Simulation summary

According to r2SCAN on HSE06 geometries, substitutional Ti on the Al site paired with substitutional Sc on the Al site in AlN (charge -1, spin 1, about Cs symmetry, nucleus: Al with 4 N at 1.84 to 1.90 Å, 3.16 Å from the atom with the most spin, mean of 2 alike) has an aluminum-27 nuclear quadrupole coupling eQV_zz/h of -3.37 MHz and a N↑ − N↓ in the atom's Voronoi cell of 0.006 electrons.